Simulation summary

HSE06 hybrid DFT run on Ba4Nb0.75Ta1.25O9 in P63/m, random alloy finished: computed band gap with SOC = 5.36 eV, computed band-gap bowing = 0.36 eV
HSE06 hybrid DFT run on InScO3 in Ia-3, #206, random solid solution finished: computed band gap with SOC = 4.25 eV
r2SCAN+rVV10 run on rhombohedral Y4C2Te in R-3m, #166 finished: computed band gap with SOC = 0.00 eV
HSE06 hybrid DFT run on (GaxAs1−x)2O3 (x = 0.875) in C2/m, #12, random solid solution finished: computed band gap with SOC = 2.79 eV
r2SCAN+rVV10 run on trigonal HfPoS in P3m1, #156 finished: computed band gap with SOC = 0.00 eV
HSE06 hybrid DFT run on MgSixGe1−xP2 (x = 0.875) in I-42d, #122, random solid solution finished: computed band gap with SOC = 2.00 eV, computed band-gap bowing = 0.08 eV
HSE06 hybrid DFT run on HgxZn1−xSe (x = 0.629) in F-43m, #216, random solid solution finished: computed band gap with SOC = 0.57 eV, computed band-gap bowing = 0.53 eV
HSE06 hybrid DFT run on (GaxY1−x)2Se3 (x = 0.625) in Cc, #9, random solid solution (remark: The cell didn't keep the structure that is given, since its atoms moved up to 2.6 Å from their sites, so its values are those of a distorted form) finished: computed band gap with SOC = 1.93 eV
r2SCAN meta-GGA run on WAl12 in Im-3 finished: computed band gap with SOC = 0.00 eV
HSE06 hybrid DFT run on Sc2Te2.25Se0.75 in Fddd, #70, random solid solution finished: computed band gap with SOC = 0.47 eV, computed lowest direct bandgap = 0.74 eV, computed band-gap bowing = 0.32 eV
HSE06 hybrid DFT run on ZnInAlTe4 in I-4, #82, random solid solution finished: computed band gap with SOC = 1.83 eV, computed lowest direct bandgap = 2.11 eV, computed band-gap bowing = 0.46 eV
r2SCAN meta-GGA run on monoclinic Pd6Pt3Sn in P2_1/m, #11 finished: computed band gap with SOC = 0.00 eV
HSE06 hybrid DFT run on ZrxTi1−xO2 (x = 0.625) in P2_1/c, #14, random solid solution finished: computed band gap with SOC = 4.36 eV
HSE06 hybrid DFT run on LiNbxTa1−xO3 (x = 0.625) in R3c, #161, random solid solution finished: computed band gap with SOC = 5.04 eV, computed lowest direct bandgap = 5.13 eV, computed band-gap bowing = 0.59 eV, band gap bowing with SOC = 0.47 eV
HSE06 hybrid DFT run on AlP1−xAsx (x = 0.508) in F-43m, #216, random solid solution finished: computed band gap with SOC = 2.07 eV, lowest direct bandgap Eg^dir at the computed k-points = 3.45 eV, computed band-gap bowing = 0.23 eV
HSE06 hybrid DFT run on Nb1.875Bi0.125O5 in C2/c, random alloy finished: computed band gap with SOC = 3.32 eV
HSE06 hybrid DFT run on CuxAg1−xGaSe2 (x = 0.125) in I-42d, #122, random solid solution finished: computed band gap with SOC = 1.33 eV, computed band-gap bowing = 0.35 eV
HSE06 hybrid DFT run on AgGaxIn1−xO2 (x = 0.733) in R-3m, #166, random solid solution finished: computed band gap with SOC = 1.85 eV, lowest direct bandgap Eg^dir at the computed k-points = 3.08 eV, computed band-gap bowing = 0.26 eV
HSE06 hybrid DFT run on Cu2CdSi0.5Ge0.5S4 in Pmn2_1, #31, random solid solution finished: computed band gap with SOC = 1.96 eV, computed band-gap bowing = 0.15 eV
r2SCAN meta-GGA run on hexagonal Hf2Fe12P7 in P-6, #174 finished: computed band gap with SOC = 0.00 eV
HSE06 hybrid DFT run on LaxSc1−xVO4 (x = 0.5) in I4_1/amd, #141, random solid solution finished: computed band gap with SOC = 4.25 eV, computed band-gap bowing = 0.53 eV
HSE06 hybrid DFT run on GeS1−xSex (x = 0.625) in Pnma, #62, random solid solution finished: computed band gap with SOC = 1.45 eV, computed band-gap bowing = 0.07 eV
HSE06 hybrid DFT run on Cu2.667Ag0.333PSe4 in Pmn2_1, #31, random solid solution finished: computed band gap with SOC = 1.03 eV
HSE06 hybrid DFT run on Hf(O1−xSex)2 (x = 0.0625) in P2_1/c, #14, random solid solution finished: computed band gap with SOC = 3.90 eV
HSE06 hybrid DFT run on ScVxAs1−xO4 (x = 0.25) in I4_1/amd, #141, random solid solution finished: computed band gap with SOC = 5.05 eV
HSE06 hybrid DFT run on Mo(Se1−xSx)2 (x = 0.375) in P6_3/mmc, #194, random solid solution finished: computed band gap with SOC = 1.42 eV, computed lowest direct bandgap = 1.90 eV, computed band-gap bowing = 0.00 eV
HSE06 hybrid DFT run on ZnTi0.375Ge0.625O3 in R-3, random alloy finished: computed band gap with SOC = 4.82 eV
HSE06 hybrid DFT run on Sr3V1.5P0.5O8 in R-3m, #166, random solid solution finished: computed band gap with SOC = 5.32 eV, computed lowest direct bandgap = 5.55 eV, computed band-gap bowing = 4.60 eV
HSE06 hybrid DFT run on Sc2Ge0.5Si1.5O7 in C2/m, #12, random solid solution finished: computed band gap with SOC = 6.41 eV, computed lowest direct bandgap = 6.59 eV, computed band-gap bowing = 0.08 eV
HSE06 hybrid DFT run on Sc1.3In0.7Si2O7 in C2/m, random alloy finished: computed band gap with SOC = 5.76 eV, computed band-gap bowing = 1.45 eV
HSE06 hybrid DFT run on Cu2CdGeTeSe3 in I-42m, random alloy finished: computed band gap with SOC = 0.72 eV, computed band-gap bowing = 0.23 eV
HSE06 hybrid DFT run on Sn0.738Si0.262O2 in P42/mnm, random alloy finished: computed band gap with SOC = 3.19 eV, computed band-gap bowing = 4.71 eV